Simulation summary

r2SCAN run on cubic BMg8Ni4 in Fd-3m finished: N(EF) = 0.29 per eV per atom
r2SCAN run on orthorhombic Co3GaLa2 in Fmmm finished: N(EF) = 0.66 per eV per atom
r2SCAN run on ε-Cu3Sn in Cmcm finished: N(EF) = 0.26 per eV per atom
r2SCAN run on TaWB in Cmcm finished: N(EF) = 0.29 per eV per atom
r2SCAN run on tetragonal AuCuPtTi in I-4m2 finished: N(EF) = 0.40 per eV per atom
r2SCAN run on tetragonal Bi2MgPd9 in P4/mmm finished: N(EF) = 0.23 per eV per atom
r2SCAN run on trigonal AgAu2Ga2Y in P-3m1 finished: N(EF) = 0.44 per eV per atom
r2SCAN run on orthorhombic Ga2Sr3Zn3 in Cmcm finished: N(EF) = 0.49 per eV per atom
r2SCAN run on orthorhombic PdRhSn2 in Pmc21 finished: N(EF) = 0.31 per eV per atom
r2SCAN run on monoclinic AgFeY4 in C2/c finished: N(EF) = 0.93 per eV per atom
r2SCAN run on hexagonal AgIn3IrPdY3 in P-6 finished: N(EF) = 0.54 per eV per atom
r2SCAN run on cubic RhSc4Zn in F-43m finished: N(EF) = 0.95 per eV per atom